Simulation summary

crystal & case & functional & remark & onset of the O K-edge absorption (where the cross-section reaches 0.25 Mb) [eV] & centroid of the O K-edge absorption (over 528 to 548 eV) [eV] & peak energy of the O K-edge absorption (1st of 2 peaks) [eV] & peak energy of the O K-edge absorption (2nd of 2 peaks) [eV] \\
\hline
a-InZnO (In:Zn = 2:1) & O atom (neighbours Zn at 1.93 Å (which has 4 O), Zn at 2.12 Å (4 O), In at 2.12 Å (5 O), In at 2.24 Å (6 O)), sample 6, generated by quenching, no defect introduced, smeared by 1 eV, energy axis anchored to the peak position measured for ZnO & r2SCAN with a full core hole & such values missed their lab check; a learned potential made the glass & 531.72 & 538.43 & 533.8 & 537.0 \\